We ran SCAN on LaYNb2O8 in P2 (remark: doubtful: it includes the strain energy of another functional's geometry) and found that its ΔH_mix relative to YNbO₄ (P2/c) and LaNbO₄ (P2/c) is 12.83 meV/atom.